Formula; Case; Theory; Remark; Angle of the mode eigenvector to the crystallographic c axis at the defect's aluminum atom [deg]
α-quartz GeO2; Al_{Ge}–H_{i} center, charge 0, C1 symmetry, local vibrational mode: the 5th highest of 6, in a phonon gap; r²SCAN; may lie within the host's longitudinal optical band; 57